We ran HSE06 on AuTaF6 [P42/mcm] (remark: doubtful) and found that its hole effective mass m_h* harmonically averaged over directions is 2.686 mₑ.
When Fe3GaAl2 [P4/mmm] is calculated with GGA-PBEsol, the max. atomic spin moment m_s is 0.720 μB, the orbital magnetic moment of the most magnetic element is 0.040 μB, the Hill-averaged shear modulus G_H is 103.8 GPa, the aggregate Young's modulus Y (VRH) is 263.9 GPa, the c11 is 272.4 GPa and the c12 is 151.5 GPa.
When monoclinic benzene (C6H6) [P21/c] is calculated with rVV10, the theoretical minimum direct band gap is 4.150 eV.
We ran r²SCAN on Ca3YNP2 [Immm] and found that its cell volume per atom is 22.3 Å³/atom.
When TiNi2Al [P4/mmm] is calculated with RPA@r²SCAN, the heat of formation is -0.49 eV atom⁻¹.
We ran GGA-PBEsol on Cu2SnBi [P3m1] and found that its heat of formation is 0.02 eV atom⁻¹.
When Ba2Sc2O5 [P4/mmm] is calculated with MS2, the electron effective mass m* is 0.72 mₑ.
We ran PET-OMat-S+D3(BJ) (machine-learned potential) on C26H10N4 [P-1] (remark: without LO-TO splitting) and found that its highest phonon wavenumber at q = 0 (without LO–TO splitting) is 3154 cm-1.
We ran AM05 on Nb2V3Fe [R-3m] (+1.6% biaxial strain in the (0001) plane) and found that its theoretical energy band gap is 0.00 eV.
When MgAl2B6 [P6/mmm] is calculated with SG4, the wavenumber of the lowest-lying optical phonon at the Brillouin zone centre (negative if imaginary) is 256.3 cm-1.
When NbMoCo [P2/m] is calculated with vdW-DF3-opt1 (remark: doubtful: it includes the strain energy of another functional's geometry), the energy per atom referenced to the I4mm atomic arrangement is 65.94 meV per atom.
We ran GGA-PBEsol on Tl2TaSBr5 [I4mm] and found that its heat of formation is -0.97 eV atom⁻¹.
When MgNi2Cl6 [C2/m] is calculated with PBEsol+DMFT, the theoretical energy band gap is 4.11 eV.
We ran HSE06 on In5GaP4Sb2 [Cm] (-1.6% biaxial strain in the (001) plane) and found that its theoretical energy band gap is 0.47 eV.
We ran LDA on Re8Ge [I4/mmm] (remark: doubtful: it includes the strain energy of another functional's geometry) and found that its heat of formation is 0.12 eV atom⁻¹.
We ran GGA-PBEsol on TiNb3CN3 [P3m1] (-1.2% uniaxial strain along [11-20]) and found that its theoretical energy band gap is 0.00 eV.